Simulation summary

With r2SCAN ΔSCF, we obtain for a defect pair of a lithium atom occupying an aluminum lattice site and the nitrogen vacancy in wurtzite aluminium nitride (P6<sub>3</sub>mc) (charge -1, atom: Li with 3 N at 1.97 to 1.99 Å, part of the defect) (remark: such values missed their lab check, which had only other elements) a Li 1s XPS chemical shift vs. Li on the Al site (q = -2) of 0.98 eV, a Li 1s initial-state CLS vs. Li_Al (q = -2) of 1.06 eV and a final-state screening term in ΔE<sub>B</sub>(Li 1s) relative to Li_Al(q = -2) of -0.08 eV.
With PBEsol on HSE06 geometries, we obtain for a hafnium atom occupying a gallium lattice site in zinc-blende gallium monophosphide (F-43m) (charge -1, spin 1, about C3v symmetry, nucleus: Hf with 4 P at 2.48 to 2.49 Å, part of the defect and with the most spin) (remark: hardly checked against measurements for such a metal; the orbital term is left out, and may be large; the isotropic part lacks core polarization) an isotropic hyperfine coupling constant of ¹⁷⁷Hf of 2.89 MHz and a ¹⁷⁷Hf anisotropic hyperfine parameter b (A∥ = a + 2b) of -0.92 MHz.
With r2SCAN meta-GGA, we obtain for an O atom (bonded to 2 In and 1 Ga; to 3 In and 1 Ga without the defect; 1.72 Å from the defect) at interstitial H (charge -1; as a hydroxyl; nearest metals Ga at 2.3 Å, In at 2.4 Å, In at 2.5 Å, In at 2.7 Å and In at 2.8 Å) in a-In-Ga-O (cation ratio In:Ga = 2:1) (remark: not checked against measurements; a learned potential made the glass; it may ionize in a larger cell; metals trap two of the electrons, and in HSE06 such forms are almost never as stable as charge +1; without the cell's charged background, about 0.2 eV higher per unit of positive charge; with the core hole its sign may differ) an O 1s XPS binding energy shift (initial-state approximation) referenced to the mean of all O sites in the defect-free film of 0.06 eV and an O 1s BE shift (initial state only, same atom, defective minus pristine) of -0.18 eV.
With rev-vdW-DF2, we obtain for an ordered monolayer of the amine C4H11N (R-NH2 → RNH2*, R = butyl) on clean Pt(111) single-crystal surface (Γ = 4.28 molecules nm⁻², 2/cell) (remark: not checked against measurements) a per-molecule reaction energy ΔE<sub>r</sub> (from the uncoated surface and gaseous reactant, ΔE<sub>r</sub> < 0 favorable) of -1.29 eV, a reaction energy per unit area relative to the uncoated surface and gas-phase molecules (negative = favorable) of -5.5 eV/nm² and a work function Φ of the uncoated substrate of 5.99 eV.
With RPBE, we obtain for Mo/Pd(111) (single adatom, B step, triangular microfacet) (remark: the same calculation in r2SCAN+rVV10 missed its lab check on barriers; the adatom is metastable, as it's lower once it enters or rearranges the surface; functionals disagree on its spin; the slab's magnetism may be an artefact) a hopping activation energy on the upper side of the step, on the terrace of 0.035 eV, a migration barrier along the step bottom, by hopping of 0.214 eV, a step-descent barrier by hopping, from the upper step edge of 0.867 eV, a Schwoebel barrier for hopping over the step edge (descent saddle less terrace saddle) of 0.832 eV, an E<sub>ex</sub> for descent of the step (from the upper edge) of 0.104 eV and an E<sub>ES</sub> (exchange), descent saddle relative to terrace saddle of 0.069 eV.
With LAK on r2SCAN geometries, we obtain for an O atom (bonded to 2 In and 1 Ga; 3.53 Å from the defect) at an O vacancy holding one H (charge -1; as H on metal; the missing O was bonded to 2 In and 2 Ga; nearest metals In at 1.6 Å, In at 2.1 Å, Ga at 2.2 Å, Ga at 2.3 Å and Zn at 3.4 Å) in amorphous InGaZnO_x (In/Ga/Zn molar ratio 2/3/1) (remark: such values missed their lab check; a learned potential made the glass; metals trap two of the electrons, and in HSE06 such forms are almost never as stable as charge +1) a ¹⁷O quadrupolar coupling constant C_Q of 3.82 MHz.
Calculations on a defect pair of interstitial oxygen and interstitial oxygen in hexagonal lanthanum sesquioxide (P-3m1) (defect charge -2, O site with CN = 6, C1 point symmetry) with PBEsol at r2SCAN's lattice yield a minimum O–O distance at the defect (70-site cell, 1 k-point) of 1.457 angstrom and an average O–La bond length over 3 neighbors, defect's O closest to La, 70-site supercell, single k-point of 2.573 angstrom.
Calculations on Sb in place of one Ta atom 0.9 Å below the N-terminated ε-TaN(10-11) surface (Sb relaxes off the site) with rev-vdW-DF2 (remark: metastable, as a structure with a displaced host atom lies lower) yield a Sb z-coordinate relative to the top atoms of the clean slab (positive towards vacuum) of 0.70 angstrom, an off-centre displacement of the antimony atom of 1.85 angstrom, a minimum Sb–N interatomic distance of 2.13 angstrom, a minimum Sb–Ta interatomic distance of 2.94 angstrom, a Bader effective charge of Sb of 0.59 e and a maximum atomic displacement d<sub>max</sub> in the host of 0.27 angstrom.
Calculations on lanthanum and vanadium co-doped ZrO<sub>2</sub>, monoclinic P21/c polymorph, 3.12% and 3.12% of cation sites respectively (zero stress, one Zr<sub>30</sub>LaVO<sub>64</sub> special quasirandom structure (SQS)) with r2SCAN+rVV10 yield an average QTAIM atomic charge of La of 2.14 e, an average QTAIM atomic charge of Zr of 2.68 e, an average QTAIM atomic charge of V of 2.36 e and an average QTAIM atomic charge of O of -1.33 e.
Calculations on a palladium atom occupying a gallium lattice site in CuAu-I ordered GaInAs<sub>2</sub> (P-4m2) (atomically ordered alloy, global-minimum geometry for each charge state q) with HSE06 hybrid DFT (remark: the spin is unsure; not checked against measurements) yield a hydrostatic strain-induced shift in formation energy for charge state q = 0 at ΔV/V = -1.5% of -19 meV, a hydrostatic strain-induced shift in formation energy for charge state q = 0 at ΔV/V = +1.5% of 18 meV, a change in defect formation energy at -2% biaxial strain in the (001) plane for charge state 0 of 165 meV, a change in defect formation energy at +2% biaxial strain in the (001) plane for charge state 0 of -154 meV, a ΔE<sub>form</sub> (-1% strain, uniaxial stress ∥ [100] of tetragonal cell, q = 0, most stable orientation) of 2 meV and a ΔE<sub>form</sub> (+1% strain, uniaxial stress ∥ [100] of tetragonal cell, q = 0, most stable orientation) of -72 meV.
With G0W0@ωB97X-D3(BJ)//ωB97X-D3(BJ), we obtain for gaseous MoF5(NiPr2) (name: (diisopropylamido)pentafluoromolybdenum) (remark: not checked against measurements) an electron binding energy of occupied level 19, numbered downward from the highest with degenerate levels taken together of 17.1 eV, an electron binding energy of occupied level 20, numbered downward from the highest with degenerate levels taken together of 17.7 eV, an electron binding energy of occupied level 21, numbered downward from the highest with degenerate levels taken together of 17.7 eV, an electron binding energy of occupied level 22, numbered downward from the highest with degenerate levels taken together of 19.3 eV, an electron binding energy of occupied level 23, numbered downward from the highest with degenerate levels taken together of 20.8 eV and an electron binding energy of occupied level 24, numbered downward from the highest with degenerate levels taken together of 23.1 eV.
With r2SCAN on r2SCAN+rVV10 geometries, we obtain for a surface O atom (bonded to H and Si, and to Co of the adsorbate; level with the adsorbate-free surface's top heavy atom) beside the adsorbed product of the step O-Co(C5H5)* + H2O2 → O-Co(OOH)* + CpH (earlier: CoCp2 binds at O-H and loses Cp as CpH) on α-cristobalite SiO2(101) with 4.9 single silanols per nm² (coverage 0.61 per nm²) (remark: the product may have lower forms) a Bader charge on O in the ground state of -1.46 e and a QTAIM charge of O in the presence of the core hole, including the hole's charge of -0.89 e.
With rev-vdW-DF2, we obtain for the reaction CH3* → CH2* + H* on Ni-terminated δ-Ni2Si(100) (axes b < a < c) precovered with 7.6 CH3 per nm² (1.05 nm² surface supercell) (remark: this method missed its lab check on clean surfaces' barriers; the layer rearranges into a higher form than its reference, and a lower one may exist; the search may have missed a lower arrangement of the layer) a forward barrier E<sub>a</sub>,fwd, referenced to the adsorbed reactant of 0.60 eV, an activation energy of the reverse reaction from the separately adsorbed products of 0.31 eV and a difference in gas-referenced transition-state energy between the covered and clean surfaces (covered − clean) of 1.13 eV.
Calculations on the etch step (*Ge)2(*GeH)Ge(OH) + H2O(g) → (*Ge)(*GeH)Ge(OH)2 + *GeH (H2O breaking the Ge-Ge back bond) on Ge(100)-2×1 with the dangling bond of every dimer atom saturated by one H (1.28 nm² supercell) with HSE06-D3(BJ)//r2SCAN+rVV10 (remark: not checked against measurements) yield a ΔE<sub>ads</sub> prior to reaction (< 0 when bound) of -0.46 eV and a reaction energy from separated reactants to product of 0.57 eV.
Calculations on a defect pair of a nitrogen atom occupying an oxygen lattice site and a nitrogen atom occupying an oxygen lattice site in anatase titanium(IV) oxide (I4<sub>1</sub>/amd) (charge +1, spin 1/2, about Cs symmetry, nucleus: Ti with 4 O at 1.88 to 1.93 Å and 2 N at 1.93 to 2.09 Å, 2.09 Å from the atom with the most spin) with r2SCAN on HSE06 geometries (remark: hardly checked against measurements for such a metal; this charge is never the stable one; the orbital term is left out, and may be large; in a test radical the isotropic part was over 25% off the all-electron value) yield an axial component of the ⁴⁷Ti hyperfine tensor, (A∥ − a<sub>iso</sub>)/2 of 0.94 MHz.
With DD-PBE0 on HSE06 geometries, we obtain for Lu on Hf's site next to interstitial Cu in monoclinic HfO2 (P21/c) (charge +1, spin 1/2, about C1 symmetry, nucleus: Cu with 4 O at 1.90 to 1.92 Å and 2 Hf at 2.55 Å, part of the defect and with the most spin) (remark: not checked against measurements) a ⁶³Cu NQCC (eQV_zz/h) of 14.1 MHz.
With DD-PBE0 on HSE06 geometries, we obtain for a gold atom occupying a tin lattice site in rutile tin(IV) oxide (P4<sub>2</sub>/mnm) (charge 0, spin 1/2, about C2h symmetry, nucleus: Sn with 6 O at 2.01 to 2.07 Å, 3.22 Å from the atom with the most spin, mean of 2 alike) a Voronoi spin population of the atom of 0.001 electrons.
With GGA-PBEsol, we obtain for the band of the bend of OH bonded to Ga and In (the lower in wavenumber of 2 such; one mode per cell) at the reacting site before the step O-H* + Si(OEt)4 → O-Si(OEt)3* + EtOH on amorphous InGaZnO<sub>4</sub> slab bearing 6.9 OH per square nanometer of surface (1.2 nm² supercell) (remark: such values missed their lab check in r2SCAN+rVV10; one small patch, and a learned potential made the glass; less sure, as it couples to atoms that were held) a harmonic wavenumber of 405 1/cm.
With RPBE + harmonic transition-state theory on rescaled rev-vdW-DF2 geometries and vibrations, we obtain for inward diffusion of H at the Mo/Si-terminated tetragonal MoSi2(110) surface (1.9 H atoms/nm², from its most stable site on the surface to that up to 2.15 Å deep, no tunneling) (remark: not checked against measurements) a log₁₀(k/s⁻¹) at 200 °C of -1.7, a log₁₀(k/s⁻¹) at 300 °C of 0.8 and a log₁₀(k/s⁻¹) at 400 °C of 2.5.
With PBEsol ΔSCF on r2SCAN+rVV10 geometries, we obtain for an O atom (bonded to C and Hf, and to Zr of the surface; one of 2 alike) of intact adsorbed Hf(OMe)4 on ZrO<sub>2</sub>(-111) (monoclinic, hydroxylated, bridging OH at 4.5 nm⁻²) (surface coverage 0.75 nm⁻²) (remark: its lab check passed, but had no case like this; a bond of the surface opens) an O 1s core-level binding energy (CLBE, from the surface's pre-adsorption vacuum level, aligned to one measured peak) of 536.34 eV and an O 1s core-level shift with respect to the substrate line of 1.51 eV.
With r2SCAN with semicore states, we obtain for an O atom (bonded to 2 In and 1 Ga at 1.84 to 2.21 Å) in amorphous InGaZnO_x (In/Ga/Zn molar ratio 1/4/1) (quenched sample no. 6, free of defects) (remark: such values missed their lab check; a learned potential made the glass) a ¹⁷O quadrupolar coupling constant C_Q of 4.75 MHz.
Calculations on the ligand transfer F* + Si(CH3)3(NMe2) → NMe2* + SiF(CH3)3, which hands NMe2 to the added Al atom (originally bonded to 5 F) on α-AlF<sub>3</sub>(01-12) + 1 AlF<sub>3</sub> (surface unit cell of 1.92 nm²) with HSE06-D3(BJ)//r2SCAN+rVV10 (remark: not checked against measurements) yield a ΔE<sub>ads</sub> before reaction (negative if bound) of -1.41 eV, a final-state energy before desorption, relative to the separated reactants of -0.76 eV and a net reaction energy including product desorption, relative to the separated reactants, for the lowest-energy surface form found of -0.70 eV.
With HISS, we obtain for a regular Zr-O bond near the interface of orthorhombic Hf<sub>0.5</sub>Zr<sub>0.5</sub>O<sub>2</sub>(100) on amorphous SiO<sub>2</sub> (0.6 Å into the orthorhombic Hf0.5Zr0.5O2 from interface 1, total charge 0, reaction: Zr-O + H2 → Zr-H + H-O) (remark: one path at one site in one model; not checked against measurements) a forward reaction barrier of 1.57 eV, a reverse barrier of 0.94 eV and a reaction energy ΔE<sub>r</sub> (E<sub>FS</sub> − E<sub>IS</sub>) of 0.64 eV.
Calculations on the reaction Co(tmeda)Cl2* → CoCl2* + tmeda* on Si-terminated CoSi2(111) precovered with 8.1 H per nm² (1.49 nm² cell, tmeda: tetramethylethylenediamine) with harmonic transition-state theory on RPBE//rev-vdW-DF2 (remark: the layer has a lower arrangement that the search missed; may be too fast, as any rise to the separated fragments isn't counted) yield a log10 of the unblocked reaction probability per gas-surface encounter at 300 °C (no blocking by the layer) of -8.5.
With r2SCAN on r2SCAN+rVV10 geometries, we obtain for MoSe<sub>2</sub> (2H polytype, P63/mmc) containing 5.0×10²⁰ Cl atoms per cm³ on 1.56% of its Se lattice sites (bulk, neutral dopants in a periodic supercell, pristine r2SCAN+rVV10 lattice constants, 3m site symmetry, SOC neglected) (remark: not checked against measurements; another form is close in energy, and other methods may prefer it) a dopant scattering strength for electrons 0.02 eV from the band edge at scattering vector 1.10 Å⁻¹, as rms matrix element times cell volume of 42 eV Å³.
Calculations on gaseous BBr2OC(CH3)(O) with ωB97X-D3(BJ) yield an electric dipole moment of 2.90 D.
With r2SCAN+rVV10, we obtain for a bilayer of PtSSe (Se-Pt-S from the bottom) on H-MoTe2 midway between AbA BcA and AbA CaB stacking (sites labeled bottom to top, uppercase for anions and lowercase for cations, strained to the same lattice parameter) (remark: not checked against measurements) an energy difference ΔE with respect to the AbA BcA stacking order of 19.96 meV per unit cell, an interlayer gap Δz between the interfacial atomic planes of 3.474 angstrom and an electrostatic potential difference (vacuum above minus vacuum below) of -842.5 mV.
Calculations on H interstitial near the o-HfO<sub>2</sub>(100)/a-SiO<sub>2</sub> interface (on the a-SiO<sub>2</sub> side, 1.9 Å from interface 1, bonds: 1 O at charge +1, 1 Si at charge -1) with HSE06 hybrid DFT (remark: one site in one model; a metastable level; the H stays a proton, with its electrons on the stack's own atoms; its depth differs with its charge; this method missed its lab check; includes rebonding) yield a vertical 0 → -1 transition level above the valence band maximum of orthorhombic HfO<sub>2</sub> of 6.04 eV, a structural relaxation energy after vertical charging, q = 0 to q = -1 of 3.49 eV and a total mass-weighted displacement, 0/-1 of 9.7 amu^½ Å.
Calculations on a surface Ir atom (bonded to 9 Ir, and to N of the adsorbate; 0.1 Å above the adsorbate-free surface's top heavy atom; one of 3 alike) beside the adsorbed product of the step Ta(NMe2)5 → Ta(NMe2)4* + NMe2* on uncovered (111) face of iridium (surface coverage 0.98 nm⁻²) with r2SCAN+rVV10 (remark: the product may have lower forms) yield a length of the shortest iridium–iridium bond of 2.72 angstrom, a largest bond length d(Ir–Ir) of 2.78 angstrom and a surface–adsorbate Ir–N bond length of 2.13 angstrom.
Calculations on a Ga atom (bonded to 3 N at 2.17 to 2.27 Å; 0.0 Å from the defect's centre; 0.2 Å into the Al0.25Ga0.75N from the interface at the metal face (0001) of Al0.25Ga0.75N) at a Ga dangling bond (backed by three N) (charge -1; 0.2 Å into the Al0.25Ga0.75N from the interface at the metal face (0001) of Al0.25Ga0.75N) in a stack of Al<sub>0.25</sub>Ga<sub>0.75</sub>N capped with SiO<sub>2</sub> on its polar surfaces with r2SCAN ΔSCF on HSE06 geometries (remark: atoms' shifts narrowly missed their lab check; one small model of the interface) yield a Ga 2p binding energy minus its average over interior sites of the Al<sub>0.25</sub>Ga<sub>0.75</sub>N without the defect of -1.77 eV.
With r2SCAN+rVV10, we obtain for a F monomer on Au(111) (remark: not checked against measurements) a ΔE<sub>ads</sub> from the free atom (negative = exothermic) of -2.988 eV.
With r2SCAN on PBEsol geometries, we obtain for random substitution of rhodium by magnesium in elemental rhodium (Fm-3m) (N<sub>defects</sub>/N<sub>sites</sub> = 5.8/100) an approx. Rh share of PDOS(E<sub>F</sub>) of 100 % and an approx. Mg share of PDOS(E<sub>F</sub>) of 0.0 %.